Calculated properties

MnNi2Ta (I4/mmm) was studied in PET-OMat-S (machine-learned potential), where its elastic constant C44 equals 116.2 GPa and its Poisson's ratio (Voigt–Reuss–Hill average) equals 0.261.
Within EAM (force field), Al6CoPt (R3m) (remark: doubtful: it relaxed to a cell whose proportions differ from the given one's by over 8%) is found to have an elastic constant C44 of 30.50 GPa, a Poisson's ratio (Voigt–Reuss–Hill average) of 0.309, a longitudinal sound velocity vl (polycrystalline) of 4.669 km/s, a transverse acoustic velocity vT in polycrystalline form of 2.454 km/s and a θD from elastic constants of 327.3 K.
Within PET-OMat-S (machine-learned potential), CaGaNi2 (P63/mmc) is found to have an elastic constant C44 of 15.26 GPa, a Poisson's ratio (Voigt–Reuss–Hill average) of 0.294, a longitudinal sound velocity vl (polycrystalline) of 4.415 km/s, a transverse acoustic velocity vT in polycrystalline form of 2.385 km/s and a θD from elastic constants of 302.8 K.
Within MACE-MPA-0 (machine-learned potential), FePt3 (R-3m) (on the lattice of MoPt3) is found to have an elastic constant C44 of 34.31 GPa, a Poisson's ratio (Voigt–Reuss–Hill average) of 0.367, a longitudinal sound velocity vl (polycrystalline) of 3.999 km/s, a transverse acoustic velocity vT in polycrystalline form of 1.833 km/s and a θD from elastic constants of 246.2 K.
Within PET-OMat-S (machine-learned potential), Mn3Ru7 (P3m1) is found to have an elastic constant C44 of 148.1 GPa, a Poisson's ratio (Voigt–Reuss–Hill average) of 0.271, a longitudinal sound velocity vl (polycrystalline) of 6.734 km/s, a transverse acoustic velocity vT in polycrystalline form of 3.773 km/s and a θD from elastic constants of 532.7 K.
Within PET-OMAD-S (machine-learned potential), Pb2ZnSnTe4 (R3m) is found to have an elastic constant C44 of 21.58 GPa, a Poisson's ratio (Voigt–Reuss–Hill average) of 0.381, a longitudinal sound velocity vl (polycrystalline) of 2.778 km/s, a transverse acoustic velocity vT in polycrystalline form of 1.217 km/s and a θD from elastic constants of 131.9 K.
Ag5CuNi4 (P4/mmm) was studied in MACE-MPA-0 (machine-learned potential), where its elastic constant C44 equals 70.44 GPa, its Poisson's ratio (Voigt–Reuss–Hill average) equals 0.325, its longitudinal sound velocity vl (polycrystalline) equals 4.301 km/s, its transverse acoustic velocity vT in polycrystalline form equals 2.191 km/s and its θD from elastic constants equals 299.4 K.
Within rigid-ion Morse (force field), Ca2O4Ti (P4122) is found to have an elastic constant C44 of 58.80 GPa, a Poisson's ratio (Voigt–Reuss–Hill average) of 0.347, a longitudinal sound velocity vl (polycrystalline) of 7.010 km/s, a transverse acoustic velocity vT in polycrystalline form of 3.393 km/s and a θD from elastic constants of 473.4 K.
Within PET-MAD-S 1.6 (machine-learned potential), Bi2Nb6Zn (P-62m) (on the lattice of Zr6ZnBi2) is found to have an elastic constant C44 of 33.61 GPa, a Poisson's ratio (Voigt–Reuss–Hill average) of 0.316, a longitudinal sound velocity vl (polycrystalline) of 3.181 km/s, a transverse acoustic velocity vT in polycrystalline form of 1.649 km/s and a θD from elastic constants of 193.6 K.
Within EAM (force field), Cu3Pt2Ti5 (P3m1) is found to have an elastic constant C44 of 34.78 GPa, a Poisson's ratio (Voigt–Reuss–Hill average) of 0.360, a longitudinal sound velocity vl (polycrystalline) of 4.408 km/s, a transverse acoustic velocity vT in polycrystalline form of 2.059 km/s and a θD from elastic constants of 278.2 K.
AsBa2GePd6 (R-3m) was studied in PET-OMat-S (machine-learned potential), where its elastic constant C44 equals 19.41 GPa, its Poisson's ratio (Voigt–Reuss–Hill average) equals 0.376, its longitudinal sound velocity vl (polycrystalline) equals 3.739 km/s, its transverse acoustic velocity vT in polycrystalline form equals 1.668 km/s and its θD from elastic constants equals 198.7 K.
CrFeP2Sr (I-4m2) was studied in hybrid DFT (HSE06) (remark: doubtful), where its elastic constant C44 equals 32.04 GPa, its Poisson's ratio (Voigt–Reuss–Hill average) equals 0.149, its longitudinal sound velocity vl (polycrystalline) equals 4.609 km/s, its transverse acoustic velocity vT in polycrystalline form equals 2.959 km/s and its θD from elastic constants equals 368.1 K.